Simulation summary

1. (0001)-oriented Au₂Sb surface (P6₃/mmc, #194), 12.8 Å thick: PBEsol N(E) within ~0.2 eV of EF 0.419 states/eV per atom
2. Ni₂SrBa₃O₈ (Amm2, #38): r2SCAN (remark: doubtful: it includes the strain energy of another functional's geometry) excess enthalpy over a mechanical mixture of I4/mmm Ba₂NiO₄ and I4/mmm Sr₂NiO₄ 2.873 meV/atom
3. Pt₅Ir₄ (I4/mmm, #139): MACE-MPA-0 (machine-learned potential) formation enthalpy 0.05 eV per atom
4. (10-10)-oriented InCu₅ surface (P-62m, #189), 11.9 Å thick: PBEsol workfunction 4.59 eV